{"formula": "Ta4MnNi", "sg": "I422, No. 97", "xc": "r2SCAN meta-GGA", "colour CIELAB (L*)": 80, "colour CIELAB (a*)": 0.00, "colour CIELAB (b*)": 3, "colour CIELAB (C*)": 4}
{"formula": "YbFeTeO6", "sg": "P-31c, No. 163", "xc": "r²SCAN+U", "sizes of spin moments (with spin-orbit coupling, Yb) [μB]": 0.83, "sizes of spin moments (with spin-orbit coupling, Fe) [μB]": 4.01, "net spin moment (with spin-orbit coupling) [μB per formula unit]": 4.09}
{"formula": "Cr3GeC2", "sg": "P63/mmc, No. 194", "xc": "r2SCAN meta-GGA", "permittivity at 633 nm (ε1)": 2.2, "permittivity at 633 nm (ε2)": 21}
{"formula": "RbVO(SO4)2", "sg": "P212121", "xc": "r²SCAN shifted to the HSE06 gap", "refractive index at long wavelengths": 1.79, "electronic permittivity": 3.19, "refractive index at 589 nm": 1.85, "birefringence at long wavelengths": 0.084, "birefringence at 589 nm": 0.142, "Abbe number": 14}
{"formula": "Ag2TeSe4", "sg": "Pbam", "xc": "r²SCAN+rVV10", "mean Bader basin volume (Ag) [Å³]": 19.3, "mean Bader basin volume (Te) [Å³]": 25.8, "mean Bader basin volume (Se) [Å³]": 26.9}
{"formula": "Cu2Cr2O7", "sg": "C2/c, No. 15", "xc": "HSE06 hybrid DFT", "sizes of the largest moments within atomic spheres (Cr) [μB]": 0.74, "sizes of the largest moments within atomic spheres (Cu) [μB]": 0.73, "sizes of the largest moments within atomic spheres (O) [μB]": 0.10}
{"formula": "Al2CrS4", "sg": "Fd-3m, No. 227", "xc": "r2SCAN meta-GGA", "colour CIELAB (L*)": 50, "colour CIELAB (a*)": -7, "colour CIELAB (b*)": -2, "colour CIELAB (C*)": 7}
{"formula": "VNiPt4", "sg": "Cmmm, No. 65", "xc": "r2SCAN meta-GGA", "states at the Fermi level per eV per atom of its element (V 3d)": 1.14, "states at the Fermi level per eV per atom of its element (Ni 3d)": 1.50, "states at the Fermi level per eV per atom of its element (Pt 5d)": 0.58}
{"formula": "Sr2Al2Si3", "sg": "C2/m, No. 12", "xc": "r2SCAN meta-GGA", "plasma frequency [eV]": 2.05, "rms Fermi velocity [×10⁵ m/s]": 3.26, "resistivity times mean free path [×10⁻¹⁶ Ω m²]": 41.0, "lowest plasma frequency [eV]": 1.43, "highest plasma frequency [eV]": 2.56, "resistivity times mean free path along best axis [×10⁻¹⁶ Ω m²]": 26.5}
{"formula": "OsC4O4Cl2", "sg": "C2/c, No. 15", "xc": "r²SCAN+rVV10", "mean Bader basin volume (Os) [Å³]": 13.8, "mean Bader basin volume (C) [Å³]": 9.3, "mean Bader basin volume (O) [Å³]": 18.3, "mean Bader basin volume (Cl) [Å³]": 32.0}
{"formula": "Eu2BN2Br", "sg": "R-3m, No. 166", "xc": "r2SCAN meta-GGA", "bulk modulus [GPa]": 52}
{"formula": "Bi6SnSe10", "sg": "R-3m, No. 166", "xc": "r²SCAN+rVV10", "energy of formation [eV/atom]": -0.44}
{"formula": "Sr2NpTiO6", "sg": "C2/m", "xc": "r2SCAN meta-GGA", "distance to the next valence band of its spin [eV]": 0.01}
{"formula": "YSn2Te4", "sg": "Cmcm, No. 63", "xc": "r²SCAN+rVV10", "volume [Å³/atom]": 31.9}
{"formula": "C14H9BrOS", "sg": "P21", "xc": "r²SCAN+rVV10", "electrons per atom (filled shells, C 2p)": 2.8, "band centre from the valence band top (filled shells, C 2p) [eV]": -5.12, "electrons per atom (filled shells, H 1s)": 0.7, "band centre from the valence band top (filled shells, H 1s) [eV]": -6.10, "electrons per atom (filled shells, O 2p)": 4.4, "band centre from the valence band top (filled shells, O 2p) [eV]": -4.98}
{"formula": "La3RuAg2", "sg": "Immm, No. 71", "xc": "r2SCAN meta-GGA", "width of hyperbolic range [eV]": 0.00, "mean interband ε2 from 800 to 2500 nm": 30}
{"formula": "Ca2YAg3", "sg": "P4/mmm, No. 123", "xc": "r2SCAN meta-GGA", "resistivity times mean free path along worst axis [×10⁻¹⁶ Ω m²]": 15.6}
{"formula": "RuRh", "sg": "P-3m1", "xc": "r2SCAN meta-GGA", "nearest neighbours (Ru–Ru) [Å]": 2.59, "nearest neighbours (Ru–Rh) [Å]": 2.65}
{"formula": "Sc2VGaC", "sg": "P4/mmm, No. 123", "xc": "r2SCAN meta-GGA", "quadrupole coupling size (V) [MHz]": 19.2, "highest NQR line (V) [MHz]": 4.12, "field gradient Vzz (Ga) [×10²¹ V/m²]": -2.71, "field gradient's asymmetry (Ga)": 0.00, "quadrupole coupling size (Ga) [MHz]": 11.2, "highest NQR line (Ga) [MHz]": 5.60}
{"formula": "Mg4Pt2InGa", "sg": "P-6m2", "xc": "r2SCAN meta-GGA", "volume [Å³/atom]": 18.7}
{"formula": "Sc2TaRu5Si2", "sg": "P4/mbm, No. 127", "xc": "r2SCAN meta-GGA", "calculated band gap with spin-orbit coupling [eV]": 0.00}
{"formula": "Sr2AlIrO6", "sg": "Fm-3m, No. 225", "xc": "r2SCAN meta-GGA", "interband ε2 (0.5 eV)": 1.3, "interband ε2 (0.75 eV)": 20, "interband ε2 (1 eV)": 8.5, "interband ε2 (1.25 eV)": 0.32, "interband ε2 (1.5 eV)": 0.14, "interband ε2 (2 eV)": 0.46}
{"formula": "Rh2ZrAl", "sg": "P4/mmm, No. 123", "xc": "r2SCAN meta-GGA", "energy of formation [eV/atom]": -0.96}
{"formula": "C5H8LiNO4", "sg": "P212121, No. 19", "xc": "r²SCAN+rVV10", "energy of formation [eV/atom]": -0.73}